Calculated properties

1. Y3Mg3IrCuZn [P-6], 193Ir Mössbauer spectrum: r²SCAN quadrupole splitting (Ir) 4.31 mm/s, field gradient Vzz (Ir) 27.9 ×10²¹ V/m², field gradient's asymmetry (Ir) 0.00
2. TaNbRhIr [I-4m2], 193Ir Mössbauer spectrum: r²SCAN quadrupole splitting (Ir) 0.13 mm/s, field gradient Vzz (Ir) 0.86 ×10²¹ V/m², field gradient's asymmetry (Ir) 0.00